HfZr5BC5 (C2/m), spin-restricted by r2SCAN → volume per atom 13.2 Å3/atom
alpha-zinc metaphosphate by r²SCAN+rVV10 → theoretical energy band gap 5.71 eV
Ag2CdSnS4 (Pm) by r²SCAN+rVV10 → mass per unit volume 4.90 g/cc, formation energy ΔEcp relative to the most competing phases 74 meV atom⁻¹, E_coh 3.30 eV atom⁻¹ [experiment: Ag2CdSnS4 (orthorhombic): density 4.9521 g/cm³ (X-ray density)]
ZrTiInN (P-3m1) by HSE06 → mass per unit volume 7.05 g/cc, formation energy ΔEcp relative to the most competing phases 26 meV atom⁻¹